Computed values

RhTeBr in R3m, no. 160 was studied in rVV10, where its elastic tensor component C33 equals 40.28 GPa, its elastic tensor component C44 equals 8.38 GPa and its νH equals 0.311.

Ac2SiBr2 in P-3m1, no. 164 was studied in rVV10, where its elastic tensor component C33 equals 25.56 GPa, its elastic tensor component C44 equals 17.56 GPa and its νH equals 0.266.

Within DFT (PBEsol), Ti8Pb3SiN4 in R-3m, no. 166 is found to have an elastic tensor component C33 of 246.3 GPa, an elastic tensor component C44 of 40.55 GPa, an ω_max(Γ) of the simulation cell of 623.1 cm⁻¹, an E_mix (ref. Ti2PbN and Ti2SiN, both R-3m) of 33.28 meV/atom, a νH of 0.310 and a longitudinal wave speed cL in a polycrystal of 5.347 km s⁻¹.

Within DFT (PBEsol), HfMoSb in I4/mmm, no. 139 is found to have an elastic tensor component C33 of 245.6 GPa, an elastic tensor component C44 of 19.78 GPa and a νH of 0.337.

ScPdP in P-62m, no. 189 was studied in DFT (PBEsol), where its elastic tensor component C33 equals 231.9 GPa, its elastic tensor component C44 equals 87.13 GPa, its νH equals 0.285, its longitudinal wave speed cL in a polycrystal equals 6.210 km s⁻¹, its transverse acoustic velocity vT in polycrystalline form equals 3.404 km s⁻¹ and its elastic-constant Debye temperature TD equals 454.4 K.

Cs3Ag3As2 in R-3m was studied in DFT (PBEsol), where its elastic tensor component C33 equals 41.17 GPa, its elastic tensor component C44 equals 9.06 GPa, its ω_max(Γ) of the simulation cell equals 233.2 cm⁻¹, its νH equals 0.335, its longitudinal wave speed cL in a polycrystal equals 2.396 km s⁻¹ and its transverse acoustic velocity vT in polycrystalline form equals 1.194 km s⁻¹.

Ti4WCo3 in P4/mmm, no. 123 was studied in DFT (PBEsol), where its elastic tensor component C33 equals 313.4 GPa, its elastic tensor component C44 equals 58.76 GPa, its νH equals 0.366, its longitudinal wave speed cL in a polycrystal equals 5.633 km s⁻¹, its transverse acoustic velocity vT in polycrystalline form equals 2.592 km s⁻¹ and its elastic-constant Debye temperature TD equals 366.0 K.

chalcopyrite CdSiAs2 was studied in r2SCAN meta-GGA, where its elastic tensor component C33 equals 89.25 GPa, its elastic tensor component C44 equals 47.81 GPa, its νH equals 0.284, its longitudinal wave speed cL in a polycrystal equals 4.788 km s⁻¹, its transverse acoustic velocity vT in polycrystalline form equals 2.632 km s⁻¹ and its elastic-constant Debye temperature TD equals 302.9 K.

Ti2MoP2 in P4/mbm was studied in DFT (PBEsol), where its elastic tensor component C33 equals 284.8 GPa, its elastic tensor component C44 equals 127.8 GPa, its ω_max(Γ) of the simulation cell equals 397.4 cm⁻¹, its νH equals 0.257, its longitudinal wave speed cL in a polycrystal equals 7.468 km s⁻¹ and its transverse acoustic velocity vT in polycrystalline form equals 4.270 km s⁻¹.

Within DFT (PBEsol), LaAgCuGe2 in I-4m2, no. 119 is found to have an elastic tensor component C33 of 158.7 GPa, an elastic tensor component C44 of 62.72 GPa, a νH of 0.275, a longitudinal wave speed cL in a polycrystal of 4.610 km s⁻¹, a transverse acoustic velocity vT in polycrystalline form of 2.567 km s⁻¹ and an elastic-constant Debye temperature TD of 319.1 K.

Hf3Ti3CoSb2 in P-62m was studied in r2SCAN meta-GGA, where its elastic tensor component C33 equals 200.2 GPa, its elastic tensor component C44 equals 79.61 GPa, its νH equals 0.267, its longitudinal wave speed cL in a polycrystal equals 4.866 km s⁻¹, its transverse acoustic velocity vT in polycrystalline form equals 2.744 km s⁻¹ and its elastic-constant Debye temperature TD equals 340.6 K.

Within DFT (PBEsol), Y5Pd4In in P4/mmm, no. 123 is found to have an elastic tensor component C33 of 116.2 GPa, an elastic tensor component C44 of 36.16 GPa, a νH of 0.331, a longitudinal wave speed cL in a polycrystal of 4.248 km s⁻¹, a transverse acoustic velocity vT in polycrystalline form of 2.133 km s⁻¹ and an elastic-constant Debye temperature TD of 255.3 K.

Within DFT (PBEsol), Hf4ZrC2N3 in I4mm, no. 107 is found to have an elastic tensor component C33 of 591.8 GPa, an elastic tensor component C44 of 162.1 GPa, a νH of 0.208, a longitudinal wave speed cL in a polycrystal of 6.540 km s⁻¹, a transverse acoustic velocity vT in polycrystalline form of 3.973 km s⁻¹ and an elastic-constant Debye temperature TD of 573.3 K.

Within DFT (PBEsol), KRuO3 in R-3m, no. 166 is found to have an elastic tensor component C33 of 64.22 GPa, an elastic tensor component C44 of 19.31 GPa, a νH of 0.338, a longitudinal wave speed cL in a polycrystal of 4.880 km s⁻¹, a transverse acoustic velocity vT in polycrystalline form of 2.414 km s⁻¹ and an elastic-constant Debye temperature TD of 334.2 K.

Within r2SCAN meta-GGA, HfZrGa2 in I4_1md, no. 109 is found to have an elastic tensor component C33 of 287.2 GPa, an elastic tensor component C44 of 70.89 GPa, a νH of 0.227, a longitudinal wave speed cL in a polycrystal of 5.174 km s⁻¹, a transverse acoustic velocity vT in polycrystalline form of 3.076 km s⁻¹ and an elastic-constant Debye temperature TD of 381.3 K.

Rb4HfTe4 in I-42m, no. 121 was studied in DFT (PBEsol), where its elastic tensor component C33 equals 32.06 GPa, its elastic tensor component C44 equals 3.71 GPa, its νH equals 0.317, its longitudinal wave speed cL in a polycrystal equals 2.245 km s⁻¹, its transverse acoustic velocity vT in polycrystalline form equals 1.161 km s⁻¹ and its elastic-constant Debye temperature TD equals 109.3 K.

Within HSE06 hybrid DFT, RhGa4Al in I4/mcm, no. 140 is found to have an elastic tensor component C33 of 211.9 GPa, an elastic tensor component C44 of 16.60 GPa and a νH of 0.355.

La2FeZnC in P4/mmm, no. 123 was studied in HSEsol, where its elastic tensor component C33 equals 315.8 GPa, its elastic tensor component C44 equals 30.06 GPa and its νH equals 0.283.

Within DFT (PBEsol), FeRh2Al3 in P4/mmm, no. 123 is found to have an elastic tensor component C33 of 358.7 GPa, an elastic tensor component C44 of 128.9 GPa, a νH of 0.253, a longitudinal wave speed cL in a polycrystal of 7.003 km s⁻¹, a transverse acoustic velocity vT in polycrystalline form of 4.029 km s⁻¹ and an elastic-constant Debye temperature TD of 573.4 K.

Within DFT (PBEsol), Ca2MgAu in P4/mmm, no. 123 is found to have an elastic tensor component C33 of 34.43 GPa, an elastic tensor component C44 of 26.58 GPa, a νH of 0.275, a longitudinal wave speed cL in a polycrystal of 3.501 km s⁻¹, a transverse acoustic velocity vT in polycrystalline form of 1.949 km s⁻¹ and an elastic-constant Debye temperature TD of 216.9 K.

Within DFT (PBEsol), Sr2RuGa3 in P63/mmc is found to have an elastic tensor component C33 of 162.1 GPa, an elastic tensor component C44 of 48.32 GPa, a νH of 0.232, a longitudinal wave speed cL in a polycrystal of 4.175 km s⁻¹, a transverse acoustic velocity vT in polycrystalline form of 2.467 km s⁻¹ and an elastic-constant Debye temperature TD of 296.1 K.

wurtzite AlAs was studied in r2SCAN meta-GGA, where its elastic tensor component C33 equals 161.0 GPa, its elastic tensor component C44 equals 35.83 GPa, its νH equals 0.258, its longitudinal wave speed cL in a polycrystal equals 6.024 km s⁻¹, its transverse acoustic velocity vT in polycrystalline form equals 3.440 km s⁻¹ and its elastic-constant Debye temperature TD equals 400.8 K. Measurements on AlAs (F-43m) find a Poisson's ratio of 0.27 and a longitudinal speed of sound of 5.7 km/s (approximate, derived from GaAs/AlAs superlattice line frequencies with elastic model, along growth axis, Raman folded acoustic phonons). Measurements on AlAs (cubic, F-43m) find a Debye temperature of 417 K (300 K).

Within r2SCAN meta-GGA, Rh2Ni2AsP in P4mm, no. 99 is found to have an elastic tensor component C33 of 403.2 GPa, an elastic tensor component C44 of 78.93 GPa, a νH of 0.336, a longitudinal wave speed cL in a polycrystal of 5.859 km s⁻¹, a transverse acoustic velocity vT in polycrystalline form of 2.910 km s⁻¹ and an elastic-constant Debye temperature TD of 419.2 K.

Within DFT (PBEsol), Ta3Mo3C4 in P4mm, no. 99 is found to have an elastic tensor component C33 of 556.7 GPa, an elastic tensor component C44 of 134.4 GPa, a νH of 0.256, a longitudinal wave speed cL in a polycrystal of 6.611 km s⁻¹, a transverse acoustic velocity vT in polycrystalline form of 3.786 km s⁻¹ and an elastic-constant Debye temperature TD of 547.0 K.

Within DFT (PBEsol), SrCuAs in P-6m2 is found to have an elastic tensor component C33 of 102.0 GPa, an elastic tensor component C44 of 33.58 GPa, a νH of 0.234, a longitudinal wave speed cL in a polycrystal of 4.604 km s⁻¹, a transverse acoustic velocity vT in polycrystalline form of 2.713 km s⁻¹ and an elastic-constant Debye temperature TD of 320.4 K.

Within rVV10, Pd2Te2SeS in P3m1, no. 156 is found to have an elastic tensor component C33 of 73.74 GPa, an elastic tensor component C44 of 12.36 GPa and a νH of 0.358.

Within DFT (PBEsol), HfZr2Ga2 in P4/mbm, no. 127 is found to have an elastic tensor component C33 of 169.4 GPa, an elastic tensor component C44 of 97.78 GPa, a νH of 0.249, a longitudinal wave speed cL in a polycrystal of 5.105 km s⁻¹, a transverse acoustic velocity vT in polycrystalline form of 2.950 km s⁻¹ and an elastic-constant Debye temperature TD of 364.6 K.

Within HSE06 hybrid DFT, MgPd4Zn3 in P4/mmm, no. 123 is found to have an elastic tensor component C33 of 161.5 GPa, an elastic tensor component C44 of 79.53 GPa and a νH of 0.309.

Within DFT (PBEsol), SrRuGe3 in P6_3/mmc, no. 194 is found to have an elastic tensor component C33 of 194.2 GPa, an elastic tensor component C44 of 61.29 GPa, a νH of 0.249, a longitudinal wave speed cL in a polycrystal of 5.085 km s⁻¹, a transverse acoustic velocity vT in polycrystalline form of 2.938 km s⁻¹ and an elastic-constant Debye temperature TD of 364.2 K.

Within r2SCAN meta-GGA, Sr2RhAuN in P4/mmm, no. 123 is found to have an elastic tensor component C33 of 292.5 GPa, an elastic tensor component C44 of 24.36 GPa, a νH of 0.286, a longitudinal wave speed cL in a polycrystal of 4.093 km s⁻¹, a transverse acoustic velocity vT in polycrystalline form of 2.240 km s⁻¹ and an elastic-constant Debye temperature TD of 265.8 K.

Within DFT (PBEsol), Rh5InAl4 in P4/mmm, no. 123 is found to have an elastic tensor component C33 of 295.1 GPa, an elastic tensor component C44 of 103.2 GPa, a νH of 0.287, a longitudinal wave speed cL in a polycrystal of 6.122 km s⁻¹, a transverse acoustic velocity vT in polycrystalline form of 3.346 km s⁻¹ and an elastic-constant Debye temperature TD of 463.6 K.

Ni7GaAs2 in I4/mmm, no. 139 was studied in DFT (PBEsol), where its elastic tensor component C33 equals 231.3 GPa, its elastic tensor component C44 equals 99.98 GPa, its νH equals 0.341, its longitudinal wave speed cL in a polycrystal equals 5.667 km s⁻¹, its transverse acoustic velocity vT in polycrystalline form equals 2.787 km s⁻¹ and its elastic-constant Debye temperature TD equals 404.8 K.